Computed values

* gaseous Ag(hfac)(PF3), hfac: hexafluoroacetylacetonato: PBE0-D3(BJ) d(Ag-O), centre to ligand 2.188 angstrom, d(Ag-P), centre to ligand 2.264 angstrom, IAO partial charge of the central Ag atom 0.65 e, Bader charge of the central Ag atom 0.58 e